{"compound": "amorphous silicon oxycarbide with 9% C and no H (modelled as Si42C10O64)", "system": "one Xe atom, at one cell's lowest site, centred 3.45 Å from the nearest atom of the undisturbed glass, closest contact Xe to O 3.46 Å, at rest", "method": "r²SCAN+rVV10", "remark": "the glass is a bond-switching model", "Bader topological charge of Xe [e]": 0.04, "largest shift in position of a host atom [Å]": 0.12, "strain energy E_strain of the host glass [eV]": 0.00}
{"compound": "methylated silica glass (SiCOH) with equal numbers of methyl groups and Si atoms (simulation cell Si22C22O33H66)", "system": "one Xe atom, saddle point at a single cell's diffusion bottleneck, whose center is 1.53 Å from the closest atom of the guest-free glass, closest contact d(Xe–H) = 2.87 Å", "method": "r²SCAN+rVV10", "remark": "the glass is a bond-switching model; what the saddle joins is unconfirmed; one of the path's saddles is unconfirmed, so the barrier may be too low; a lower path may be missing; the top is approximate, as no saddle converged", "Bader topological charge of Xe [e]": 0.04, "largest shift in position of a host atom [Å]": 1.41, "strain energy E_strain of the host glass [eV]": 0.50}
{"compound": "densified amorphous SiO2", "system": "one Xe atom, at one cell's lowest site, centred 2.68 Å from the nearest atom of the undisturbed glass, closest contact Xe to O 3.12 Å, at rest", "method": "r²SCAN+rVV10", "remark": "the glass is a bond-switching model", "Bader topological charge of Xe [e]": 0.05, "largest shift in position of a host atom [Å]": 1.14, "strain energy E_strain of the host glass [eV]": 0.20, "ΔE_strain remaining in the host after gas removal [eV]": 0.08}
{"compound": "amorphous hydrogenated carbon (a-C:H) containing 36 at.% hydrogen (C96H54 model)", "system": "one Xe atom, saddle point at a single cell's diffusion bottleneck, whose center is 1.63 Å from the closest atom of the guest-free glass, closest contact d(Xe–H) = 2.22 Å", "method": "r²SCAN+rVV10", "remark": "the glass is a bond-switching model", "Bader topological charge of Xe [e]": 0.06, "largest shift in position of a host atom [Å]": 0.64, "strain energy E_strain of the host glass [eV]": 1.32}
{"compound": "a-Al2O3 with F coverage of 7.2 nm⁻²", "system": "Xe atom (no bond to the surface) of reacted XeF2 (split into Xe (with no bond to the surface) and 2 × F (on Al)), adsorbed at an areal density of 0.90/nm²", "method": "r²SCAN on r²SCAN+rVV10 geometries", "remark": "one small patch, and a learned potential made the glass; the surface is metastable, as it has a lower form; other products may be lower", "atoms-in-molecules (AIM) charge on Xe in the ground state [e]": 0.02, "Bader atomic charge q(Xe) in the core-hole final state, hole charge counted [e]": 0.98, "gain in QTAIM electron population of the adsorbate due to the core hole (exaggerates the charge transfer)": 0.06}
{"compound": "amorphous SiOCN containing 11 atomic percent hydrogen (modeled as Si40O40N18C10H14)", "system": "one Xe atom, static geometry at the minimum-energy site of one simulation cell, centre 2.84 Å from the closest atom of the guest-free glass, closest contact Xe···H = 2.87 Å", "method": "r²SCAN+rVV10", "remark": "the glass is a bond-switching model", "Bader topological charge of Xe [e]": 0.03, "largest shift in position of a host atom [Å]": 0.15, "strain energy E_strain of the host glass [eV]": 0.01}
{"compound": "bare C54-TiSi2(001)", "system": "Xe atom (bonded to Ti of the surface) of reacted XeF2 (split into Xe (on Ti) and 2 × F (on Ti)), coverage 0.64 per nm²", "method": "r²SCAN on r²SCAN+rVV10 geometries", "remark": "the thin slab distorts; the surface is metastable, as it has a lower form; other products may be lower", "atoms-in-molecules (AIM) charge on Xe in the ground state [e]": 0.02, "Bader atomic charge q(Xe) in the core-hole final state, hole charge counted [e]": 0.81, "gain in QTAIM electron population of the adsorbate due to the core hole (exaggerates the charge transfer)": 0.25}
{"compound": "bare Si(100), with buckled dimers (p(2×2))", "system": "Xe atom (no bond to the surface) of reacted XeF2 (split into Xe (with no bond to the surface) and 2 × F (on Si)), coverage 0.85 per nm²", "method": "r²SCAN on r²SCAN+rVV10 geometries", "remark": "other products may be lower", "atoms-in-molecules (AIM) charge on Xe in the ground state [e]": 0.04, "Bader atomic charge q(Xe) in the core-hole final state, hole charge counted [e]": 0.92, "gain in QTAIM electron population of the adsorbate due to the core hole (exaggerates the charge transfer)": 0.12}
{"compound": "amorphous hydrogenated silicon nitride (SiN:H) with 20 atomic percent hydrogen (simulation cell Si44N62H26)", "system": "one Xe atom, static geometry at the minimum-energy site of one simulation cell, centre 2.13 Å from the closest atom of the guest-free glass, closest contact Xe···H = 2.40 Å", "method": "r²SCAN+rVV10", "remark": "the glass is a bond-switching model", "Bader topological charge of Xe [e]": 0.04, "largest shift in position of a host atom [Å]": 0.46, "strain energy E_strain of the host glass [eV]": 0.49}
{"compound": "non-crystalline Si3N4 functionalized with NH2 at 4.3 groups/nm² and NH at 4.3 groups/nm²", "system": "Xe atom (no bond to the surface) of reacted XeF2 (split into Xe (with no bond to the surface) and 2 × F (on Si)), adsorbed at an areal density of 0.86/nm²", "method": "r²SCAN on r²SCAN+rVV10 geometries", "remark": "one small patch, and a learned potential made the glass; the surface is metastable, as it has a lower form; other products may be lower", "atoms-in-molecules (AIM) charge on Xe in the ground state [e]": 0.01, "Bader atomic charge q(Xe) in the core-hole final state, hole charge counted [e]": 0.98, "gain in QTAIM electron population of the adsorbate due to the core hole (exaggerates the charge transfer)": 0.06}
{"compound": "organosilicate glass (SiCOH) with CH3/Si = 1/3 (Si30C10O55H30 model)", "system": "one Xe atom, saddle point at a single cell's diffusion bottleneck, whose center is 0.87 Å from the closest atom of the guest-free glass, closest contact d(Xe–H) = 2.77 Å", "method": "r²SCAN+rVV10", "remark": "the glass is a bond-switching model", "Bader topological charge of Xe [e]": 0.04, "largest shift in position of a host atom [Å]": 2.24, "strain energy E_strain of the host glass [eV]": 0.84}
{"compound": "amorphous porous organosilicate (SiCOH) with a 2:3 molar ratio of methyl groups to silicon (Si27C18O45H54 structural model)", "system": "one Xe atom, static geometry at the minimum-energy site of one simulation cell, centre 2.48 Å from the closest atom of the guest-free glass, closest contact Xe···H = 3.18 Å", "method": "r²SCAN+rVV10", "remark": "the glass is a bond-switching model", "Bader topological charge of Xe [e]": 0.02, "largest shift in position of a host atom [Å]": 0.85, "strain energy E_strain of the host glass [eV]": 0.03}
{"compound": "Ir(111) (clean surface)", "system": "Xe atom (bonded to Ir of the surface) of reacted XeF2 (split into Xe (on Ir) and 2 × F (on Ir)), adsorbed at an areal density of 0.98/nm²", "method": "r²SCAN on r²SCAN+rVV10 geometries", "remark": "other products may be lower", "atoms-in-molecules (AIM) charge on Xe in the ground state [e]": 0.14, "Bader atomic charge q(Xe) in the core-hole final state, hole charge counted [e]": 0.85, "gain in QTAIM electron population of the adsorbate due to the core hole (exaggerates the charge transfer)": 0.39}